DFT results

Task: estimate the HSE06+D3 result for a sheet of GeAsSe [C2/m] (3 layers).
Answer: calculated band gap 1.24 eV